Computed values

cubic Ca3GaO(210) surface [Pm-3m, #221], terminated by a half layer of Ca2O, with CaGa beneath; r2SCAN; WF: 2.67 eV
rhombohedral SSc2Se(10-11) surface [R3m, #160], Se-terminated, with Sc beneath; r2SCAN; WF: 4.09 eV
trigonal Co3Fe2Ge(0001) surface [P-3m1, #164], terminated by a half layer of Ge, with Co beneath; r2SCAN; WF: 4.64 eV
Zr3AlN [Cmcm], (010) surface, ending in half a plane of Al over 2 Zr; r2SCAN; WF: 3.81 eV
hexagonal Ni2Sc3Zn3(11-21) surface [P-62m, #189], Zn-terminated, with 2 Ni beneath; r2SCAN; WF: 3.73 eV
tetragonal RhSb2Ti5(101) surface [I4/mcm, #140], terminated by a half layer of TiRh, with Ti beneath; r2SCAN; WF: 3.60 eV
Sc4GeAs2Se [P2/m], (10-1) surface, ending in Sc2AsSe over Sc2GeAs; r2SCAN; WF: 3.70 eV
tetragonal Te4Ti5(110) surface [I4/m, #87], Te-terminated, with Ti beneath; r2SCAN; WF: 3.99 eV